Calculated properties

amorphous SiO2 with 4.1 F per nm², HfCl4 adsorbed, 1.45 nm² cell, gas at 10 Pa / transition-state theory on rev-vdW-DF2//r2SCAN+rVV10 (remark: not checked against measurements; one patch of a glass that a learned potential made; the slab has a lower form) / log10 of the equilibrium fractional coverage of the molecular (non-dissociated) precursor state at 250 °C, ignoring its reactions: -9.1
bare W(110), pentakis(dimethylamido)tantalum adsorbed on a full inhibitor layer of aniline (bound by aniline → C6H6N* + ½ H2; 2.0 per nm²), 1.48 nm² cell, gas at 10 Pa / transition-state theory on r2SCAN+rVV10 (remark: not checked against measurements; with estimated vibrations) / log10 of the equilibrium fractional coverage of the molecular (non-dissociated) precursor state at 250 °C, ignoring its reactions: -5.7